Compound & Space group & System & Functional & Remark & ΔE_sub [eV] \\
\hline
Mo2Sn2S7Te & #8 & N dopant on a S site (N(S)) (site 4 of 5), 1 of 28 replaced & r2SCAN+SOC & doubtful: it includes the strain energy of another functional's geometry & 1.32 \\
magnesium cadmium zinc oxide (MgCdZn2O4) & #82 & N dopant on an O site (N(O)), 1 of 16 replaced & r2SCAN+D3(BJ)-ATM & doubtful: it includes the strain energy of another functional's geometry & 4.93 \\
AlYCO & #186 & Si dopant on a C site (Si(C)), 1 of 8 replaced & DFT-LDA & doubtful: it includes the strain energy of another functional's geometry & 1.43 \\
La3CSb & #194 & Pb dopant on a Sb site (Pb(Sb)), 1 of 6 replaced & r2SCAN+rVV10 & - & 0.92 \\
magnesium metasilicate post-perovskite & #63 & In dopant on a Si site (In(Si)), 1 of 12 replaced & MACE-MPA-0+D3(BJ) (machine-learned potential) & - & 5.00 \\
rock-salt cadmium selenide & - & Hg dopant on a Cd site (Hg(Cd)), 1 of 16 replaced & HSE & - & 0.95 \\
Bi2Sr2O2Se3 & #12 & As dopant on a Se site (As(Se)) (10-fold site), 1 of 9 replaced & HSE & - & 2.18 \\
niobium iron palladium antimonide (Nb8Fe2PdSb4) & #5 & Mo dopant on a Nb site (Mo(Nb)), 1 of 16 replaced & HSE & doubtful: the cell isn't fully relaxed & 0.80 \\
yttrium ruthenium silver carbide (Y2RuAgC) & #123 & Cu dopant on an Ag site (Cu(Ag)), 1 of 6 replaced & GAM & doubtful: it includes the strain energy of another functional's geometry & 0.18 \\
YScAu2Ge2 & P3m1 & Ag substituting for Au (7-fold site), 1 in 8 & r²SCAN & - & 0.80 \\
AgNCO & #11 & Se dopant on a N site (Se(N)), 1 of 12 replaced & DFT-LDA & doubtful: it includes the strain energy of another functional's geometry & 3.51 \\
chalcopyrite copper gallium diselenide & - & Te dopant on a Ga site (Te(Ga)), 1 of 8 replaced & r²SCAN & - & 3.34 \\